Calculated properties

- α-cristobalite SiO2(101) with 4.9 single silanols per nm², reaction O-Si(SiCl3)Cl2* + NH3 → O-SiCl2(NH2)* + SiHCl3 (co-reactant's ligand exchange; following O-H* + Si2Cl6 → O-Si(SiCl3)Cl2* + HCl; the grafted Si is bonded to one O of the surface; SiCl3 = trichlorosilyl), 1.63 nm² cell: transition-state theory on HSE06-D3(BJ)//r2SCAN+rVV10 with a ωB97M-V cluster correction (remark: r2SCAN+rVV10 missed its lab check on barriers) log10 of the rate constant of crossing the barrier in s⁻¹ (from the adsorbed state, 300 °C) 3.7, log10 of the rate constant of crossing the barrier in s⁻¹ (from the adsorbed state, 400 °C) 5.0